1. Lu2BiAsO8 (C2): DFT-PBEsol calculated band-gap energy 1.34 eV
2. Cd2Ge2P3Sb (C2, no. 5): DFT-r2SCAN calculated band-gap energy 0.66 eV